Computed values

PBEsol ΔSCF on r2SCAN+rVV10 geometries run on amorphous SiO2 with a surface Si-CH3 density of 4.1 nm⁻², C atom (in a molecule with no bond to the surface; bonded to 3 H and C; 1.5 Å above the adsorbate-free surface's top heavy atom) of intact adsorbed (3-aminopropyl)triethoxysilane, adsorbed at an areal density of 0.69/nm² (remark: not checked against measurements; one small patch, and a learned potential made the glass) finished: core-level C 1s binding-energy shift (relative to C bonded to 3 H and C in gaseous APTES) = -0.93 eV